1. ordered SrMg0.8Zn0.2 (space group P4/mmm, No. 123): r2SCAN mean Bader basin volume (Sr) 25.0 Å³, mean Bader basin volume (Mg) 46.6 Å³, mean Bader basin volume (Zn) 41.5 Å³